DFT results

| Crystal | Space group | Functional | Remark | Result |
|---|---|---|---|---|
| MgNbCu4 | F-43m, cubic | PBEsol | - | calculated VBM–CBM gap 0.00 eV |
| Tl3Bi3Te5Se | Cm, monoclinic | PET-OMAD-S (machine-learned potential) | without LO-TO splitting | highest Γ-point phonon frequency 122 cm-1 |